{"compound": "CoCrSeTe", "space_group": "P3m1, No. 156", "method": "r2SCAN", "remark": "doubtful: it includes the strain energy of another functional's geometry", "energy of formation [eV per atom]": -0.33}
{"compound": "Ag-Cu-Sn compound Ag5CuSn2", "space_group": "Pmm2, No. 25", "method": "PET-OMat-S (machine-learned potential)", "energy of formation [eV per atom]": 0.01}
{"compound": "MgAg2", "space_group": "Immm", "method": "PBE+D3(BJ)", "remark": "doubtful: it includes the strain energy of another functional's geometry", "energy of formation [eV per atom]": -0.19}
{"compound": "LiCaGaAs2", "space_group": "P3m1", "method": "PBEsol", "energy of formation [eV per atom]": -0.76}
{"compound": "As2Cl2SbV", "space_group": "P-6m2, No. 187", "method": "PBE+D3(BJ)", "energy of formation [eV per atom]": -0.24}
{"compound": "In4P2AsSb", "space_group": "R3m", "method": "PBEsol", "energy of formation [eV per atom]": -0.13}
{"compound": "WS3", "space_group": "P-421m", "method": "PBEsol", "energy of formation [eV per atom]": -0.03}
{"compound": "MoCoSi4 (molybdenum cobalt silicide)", "space_group": "P4/mmm, No. 123", "method": "SevenNet-l3i5 (machine-learned potential)", "energy of formation [eV per atom]": -0.37}
{"compound": "Mg2ZnGe (magnesium zinc germanide)", "space_group": "Cmcm, No. 63", "method": "PBE", "energy of formation [eV per atom]": -0.09}
{"compound": "GaGe2SbTe5", "space_group": "P3m1, No. 156", "method": "PBE", "remark": "doubtful: it includes the strain energy of another functional's geometry", "energy of formation [eV per atom]": -0.11}
{"compound": "MgAl2HfO6 (magnesium aluminum hafnium oxide)", "space_group": "P4/mmm, No. 123", "method": "MACE-MPA-0+D3(BJ) (machine-learned potential)", "energy of formation [eV per atom]": -2.88}
{"compound": "Ge4N8SiSn", "space_group": "C2/m, No. 12", "method": "PBEsol", "remark": "doubtful: it includes the strain energy of another functional's geometry", "energy of formation [eV per atom]": -0.18}
{"compound": "ordered In0.75Ga0.25Sb", "space_group": "Amm2, No. 38", "method": "MS2", "remark": "doubtful: it includes the strain energy of another functional's geometry", "energy of formation [eV per atom]": -0.07}
{"compound": "VIrSi2 (vanadium iridium silicide)", "space_group": "Pmc21, No. 26", "method": "PBEsol", "energy of formation [eV per atom]": -0.43}
{"compound": "Na3Cl2I", "space_group": "P-3m1", "method": "PBE", "energy of formation [eV per atom]": -1.65}
{"compound": "Ba2PPd4Sb3", "space_group": "P4mm, No. 99", "method": "PET-OMat-S (machine-learned potential)", "energy of formation [eV per atom]": -0.71}